Formula	Symmetry	Case	Theory	Result
monoclinic BiGaGe₃Te₆	#8	neutral Te vacancy (site 5 of 6), 33-atom supercell	HSEsol	density of states within about 0.4 eV of the Fermi level 0.279 states/eV per atom
orthorhombic Cu₂Zn₃ (100)	#43	8.7 Å thick	optB88-vdW	calculated band gap 0.0 eV
MgC2	-	(110) film, about 14 Å thick	hybrid DFT (HSE06)	calculated smallest direct gap 3.570 eV
L12 Ir₃Ti	-	-	vdW-DF-C09	calculated band gap 0.0 eV